Calculations on Y3SnS2 [Immm] with r2SCAN yield a bare conduction-electron plasma energy E<sub>p</sub> of 3.80 eV, a minimum unscreened plasma energy over polarizations of 3.37 eV, a lowest bulk plasmon energy of 14.49 eV, a solar absorptance of an opaque sample of 59 %, a luminous transmittance of a 10 nm thick film of 43 % and an energy width ΔE of the hyperbolic window of 0.00 eV.
With r2SCAN, we obtain for SrTa2O6 [C2/m] a C44 of 52.1 GPa, a C55 of 64.5 GPa, a C66 of 48.7 GPa, a C15 of 29.2 GPa, a C25 of 14.8 GPa and a C35 of 2.2 GPa.